compound; space group; case; method; remark; result
rock-salt cadmium(II) oxide; -; oxygen-site chlorine, in the growth regime where the defect forms most readily; r2SCAN with HSE06 band edges; further charges may be stable; formation energy with Fermi level in mid gap -0.24 eV
Bi(0001) on B2O3(01−11) (trigonal boria structure); -; -; r2SCAN+rVV10; -; spacing 2.94 Å
beta-potassium bismuth sulfide; -; bismuth vacancy, in the growth regime where the defect forms most readily; r2SCAN+rVV10 with HSE06 band edges; further charges may be stable; formation energy with Fermi level at valence band top (charge +3) -0.17 eV
sodium platinum oxide (Na4PtO4); C2/m, no. 12; -; r2SCAN; -; sizes of spin moments (with spin-orbit coupling, Pt) 0.59 μB
ordered Bi2Te1.5S1.5; R3m, no. 160; hole transport; HSE06 + SOC; -; "highest power factor over relaxation time (with a coefficient of at least 100 microvolt per K, 300 K) 2.6 ×10¹⁰ W/(m K² s); highest power factor over relaxation time (with a coefficient of at least 100 microvolt per K, 600 K) 4.4 ×10¹⁰ W/(m K² s)"
GeAt4O12; P-1, no. 2; astatine-site tungsten, chemical potentials from equilibrium with the compound's decomposition products, position 2i, (x, y, z) = (0.49, 0.78, 0.73); r2SCAN with HSE06 band edges; -; "formation energy with Fermi level at valence band top (charge +1) -1.24 eV; formation energy with Fermi level at valence band top (charge 0) 1.19 eV; formation energy with Fermi level at valence band top (charge -1) 3.04 eV"
strontium gold silicide (Sr3Au4Si2); C2/m, no. 12; -; r2SCAN; -; field gradient's asymmetry (Si) 0.92
Cs8Br3Cl4; C2/m; -; HSE06; -; calculated band gap 0.60 eV
Nd2Cu(SO4)2(TeO3)2; P-1, no. 2; absolute temperature 300 K; r2SCAN; -; "lattice thermal conductivity 2.4 W/(m K); isotopically pure lattice thermal conductivity 2.4 W/(m K); lattice thermal conductivity in 100 nm grains 1.9 W/(m K); lattice thermal diffusivity 1.2 mm²/s; heat capacity weighted anharmonic linewidth percent of frequency 2.0"
Hg2In2ZrCl6; C2/m; -; r2SCAN+rVV10 shifted to the HSE06 gap; -; direct absorption at 589 nm 7.0 per μm
cesium lead mercury bromide (CsPbHgBr3); C2/m, no. 12; -; r2SCAN+rVV10; -; "field gradient Vzz (Hg) 4.36 ×10²¹ V/m²; field gradient's asymmetry (Hg) 0.93; quadrupole coupling size (Hg) 40.8 MHz; highest NQR line (Hg) 23.2 MHz"
SrAlO(BO3); Pccn, no. 56; hole transport; HSE06 + SOC; The holes are so heavy that they may hop rather than move in bands, which the calculation assumes; "highest power factor over relaxation time (300 K) 9.9 ×10¹⁰ W/(m K² s); highest power factor over relaxation time (600 K) 9.9 ×10¹⁰ W/(m K² s)"
La2TiO5; Pnma; Mn on Ti's site; r2SCAN with HSE06 band edges; further charges may be stable; "transition level above valence band (+2/+1) 0.87 eV; transition level below conduction band (+2/+1) 4.25 eV; transition level above valence band (+1/0) 1.65 eV; transition level below conduction band (+1/0) 3.48 eV"
melt-quenched amorphous SnO2; -; tin-site nickel, avg. over sites; HSE06; "this method missed its lab check; a learned potential made the glass"; "vertical level above valence band (charge -2 to -1) 0.75 eV; vertical level below conduction band (charge -2 to -1) 1.54 eV"
PaSe4Br6; P-1, no. 2; -; r2SCAN+rVV10; -; "energy above hull 10 meV/atom; cohesive energy 3.27 eV/atom; density 4.62 g/cm³; formation energy with spin-orbit coupling -0.866 eV/atom"
LaIrAsF; P4/nmm; -; r2SCAN; -; "quadrupole coupling size (Ir) 168 MHz; highest NQR line (Ir) 84.0 MHz"